Calculated properties

4H-SiC(0001) slab with every top-layer silicon atom terminated by one OH group, reaction O-H* + MoOCl4 → O-MoOCl3* + HCl, A = 0.98 nm² per cell | r2SCAN+rVV10 (remark: this method missed its lab check on barriers; a higher saddle may lie on the way; an electron probably moves on adsorption; on the hexagonally stacked one of this polytype's two terraces) | barrier height measured from the adsorbed state 1.16 eV
clean (110) surface of tungsten, HfCl4 adsorbed on a full inhibitor layer of CF3COOH (bound by CF3COOH → C2OF3* + O* + ½ H2; 3.4 per nm²), less one molecule per cell,, 1.48 nm² periodic slab, gas held at 10 Pa | transition-state theory on r2SCAN+rVV10 (remark: not checked against measurements; with estimated vibrations) | log10 of the equilibrium fractional coverage of the molecular (non-dissociated) precursor state at 250 °C, ignoring its reactions -0.2
the reactant complex of the gas-phase abstraction Cu(acac)2 + H → Cu(CH3C(O)CHC(CH2)O)(acac) + H2, triplet; acac: acetylacetonate | PW6B95-D3(BJ)//ωB97X-D3(BJ) (remark: not checked against measurements) | enthalpy relative to the separated reactants at 298 K -1.3 kJ mol⁻¹
hydrogen-terminated Si0.5Ge0.5(100) (2×1 reconstruction, one hydrogen atom at each end of every dimer), band of the Si-H stretch of SiH bonded to three Ge (one mode per cell) at the reacting site before the step Si-H* + HfCl4 → Si-HfCl3* + HCl, in-plane cell area of 1.2 nm² | r2SCAN+rVV10 (remark: not checked against measurements; this method's intensities are noisy on Si and Ge, and weak ones by twofold or more; one random arrangement of the alloy) | infrared intensity per cell for polarization perpendicular to the surface 18 km/mol
Si2H6 adsorbed on α-cristobalite SiO2(101) with 2.4 × 10¹⁴ OSiMe3 and 2.4 × 10¹⁴ OH per cm², molecular adsorption, coverage 0.61 nm⁻² | r2SCAN+rVV10 (remark: one of several forms of this termination) | closest-contact distance between adsorbate Si and surface H atoms not bonded to each other 2.83 Å | largest change in Si-Si bond length on adsorption 0.005 Å | largest change in Si–H bond distance upon adsorption 0.003 Å
a-HfO2 slab with 6.7 surface OH per nm², reaction O-H* + SiMe3Cl → O-SiMe3* + HCl (SiMe3Cl = chlorotrimethylsilane), 1.19 nm² periodic slab, gas held at 10 Pa | transition-state theory on rev-vdW-DF2//r2SCAN+rVV10 (remark: this method missed its lab check on sticking probabilities; a lower path may exist; one patch of a glass that a learned potential made; the adsorbed product is no minimum) | log10 of the net turnover frequency in s⁻¹ at 150 °C, neglecting competing reactions -3.7 | log10 of the net turnover frequency in s⁻¹ at 250 °C, neglecting competing reactions -3.0 | log10 of the net turnover frequency in s⁻¹ at 350 °C, neglecting competing reactions -2.5 | log10 of the net turnover frequency in s⁻¹ at 450 °C, neglecting competing reactions -2.2
Si(CH3)3(OH)(a) → Si(CH3)2(OH)(a) + CH3(a) on the ruthenium (0001) surface | rev-vdW-DF2 | dTS(Si-C), breaking bond 1.99 Å | magnitude of the imaginary frequency at the transition state in the rigid-slab approximation 193 cm⁻¹ | q_Bader(ads) at the TS -0.03 e | ZPE(TS) − ZPE(reactant state) -0.04 eV
isolated neutral As–In atom pair, lowest-energy electronic solution found, vs. two non-interacting atoms | scalar-relativistic LDA (remark: not checked against measurements) | interatomic potential at 0.3 Å 9782.2 eV | interatomic potential at 0.35 Å 6583.6 eV | interatomic potential at 0.4 Å 4650.5 eV | interatomic potential at 0.45 Å 3294.6 eV | interatomic potential at 0.5 Å 2349.3 eV | interatomic potential at 0.6 Å 1294.8 eV
periodic bulk crystal of MgF2 [P42/mnm], etch reaction MgF2(s) + CH4(g) → MgF(CH3)(g) + HF(g) | RPBE//r2SCAN+rVV10 (remark: only r2SCAN+rVV10 has a lab check's verdict) | overall ΔE per removed atom 4.96 eV
gas-phase dissociative electron attachment e⁻ + OPh → Ph⁻ + O, parent molecule: phenoxyl radical | CCSD(T)//ωB97X-D3(BJ) (remark: not checked against measurements) | thermodynamic threshold energy at 0 K 4.22 eV
O3 adsorbed on Rh(111) precovered with 3.0 CH2CHCH2 per nm², 1.01 nm² cell | rev-vdW-DF2 (remark: this method missed its lab check on clean surfaces; includes a transfer of charge that depends on the cell, and is probably overstated; an adsorbed state may be short-lived; only a state on top of the layer, and a chemisorbed one may have been missed; it may split as it lands) | binding energy to the surface (negative if bound) -0.86 eV
defect complex V_O + 2 H near the heterointerface of an amorphous Al2O3 film on amorphous InGaZnO4, 0.4 Å into the a-Al2O3 from interface 2 | HISS (remark: one site in one model; includes a wider rearrangement of the stack; an unsure charge correction; a lower structure may be missing; the passivant doesn't stay bonded at the defect; not checked against measurements) | binding energy of 2 H relative to free atoms (positive = bound), with the Fermi level at the valence band maximum of amorphous InGaZnO4 11.92 eV | total binding energy with respect to 2 isolated H atoms (positive = stable), Fermi level at the middle of the a-InGaZnO4 band gap 8.37 eV
amorphous In-Ga-Zn oxide (In:Ga:Zn = 1:2:1), O atom (bonded to 2 Ga and 1 Zn; 3.48 Å from the defect) at interstitial H (charge -1; as a hydroxyl; nearest metals Zn at 2.3 Å, Zn at 2.4 Å, Ga at 2.5 Å, In at 2.7 Å and In at 3.0 Å) | LAK on r2SCAN geometries (remark: such values missed their lab check; a learned potential made the glass; metals trap two of the electrons, and in HSE06 such forms are almost never as stable as charge +1) | C_Q (e²qQ/h) of ¹⁷O 4.94 MHz
O vacancy near the interface of orthorhombic Hf0.5Zr0.5O2(100) on amorphous SiO2, distance to interface 2 = 2.1 Å, in a-SiO2, Si coordination number 2 | DFT-HSE06 (remark: one site in one model; shallow levels aren't counted) | lowest-formation-energy charge state at the VBM of orthorhombic Hf0.5Zr0.5O2 2 e | stable charge state (EF at CBM of orthorhombic Hf0.5Zr0.5O2) 0.00 e
hexagonal BN, silicon-for-boron substitution | DFT-HSE06 (remark: this method missed its lab check) | q_max (stable charge states) 1 e | minimum stable charge q_min -1 e
CH3CH2CH2CH2 adsorbed on Si-terminated Mo3Si(110) | RPBE//rev-vdW-DF2 (remark: the same calculation in rev-vdW-DF2 missed its lab check) | energy of formation from CH4(g) and H2(g) 3.00 eV